Compound  Space group  System  lab value  Theory  Result
1T-S2Ta  -  2D sheet, 1L  -  PBE+D3(BJ)  density of states N(E) averaged over approximately EF ± 0.2 eV 0.492 states/eV per atom
C5Hf3Nb2  R-3m  Sc incorporated on the Hf sublattice (Sc_Hf) (site 1 of 2), 16.7% Sc doping  -  DFT-r2SCAN  density of states N(E) averaged over approximately EF ± 0.4 eV 0.242 states/eV per atom
ordered CdS0.6Se0.4  R3m  -  -  DFT-PBEsol  theoretical band gap 0.6 eV
In3GaAl2N6  P3m1  Si substituting for N (next to 3 Al and 1 In), 1 in 18  -  DFT-PBE  a 3.413 Å; cell parameter along the c axis 16.72 Å; doped-site bond distance d_avg, averaged over the 4 nearest neighbours 2.451 Å; volume change per atom 4.305 %
Fe8S4Se3Te  -  2D sheet  -  DFT-PBEsol  WF 4.8 eV
Ga2GeSb2Te7  P3m1  neutral Te antisite on the Sb site (Te_Sb) (site 2 of 2), supercell of 36 atoms  -  r²SCAN+rVV10  density of states N(E) averaged over approximately EF ± 0.4 eV 0.328 states/eV per atom
PdSn4  Ccce  (001)-oriented surface, 12.8-Å-thick slab  -  PET-OMAD-S (machine-learned potential)  E_surf 0.8 J m-2
SnC  P63mc  neutral Sn-on-C antisite (site 1 of 3), 48-atom cell  -  DFT-PBE  theoretical energy of the lowest unoccupied state relative to the highest occupied state 0.000 eV
monteponite (CdO)  -  -  bulk modulus = 148 GPa (monteponite, isothermal)  SevenNet-l3i5 (machine-learned potential)  bulk modulus B0 127 GPa
Cl2Sr  Pnnm  (100)-oriented surface, 6.6-Å-thick slab  -  HSE06@PBE  valence band maximum below the vacuum level 8.5 eV
Y3NiPd2Al3  P-6  -  -  MACE-MPA-0 (machine-learned potential)  volume per atom 20 Å3/atom
I3NaO8  P-4  -  -  DFT-PBE  a 8.291 Å; cell parameter along the c axis 6.005 Å; density ρ 4.278 g/cm3; mean nearest-neighbor separation 1.899 Å; average nearest-neighbor distance around Na (CN = 4) 2.425 Å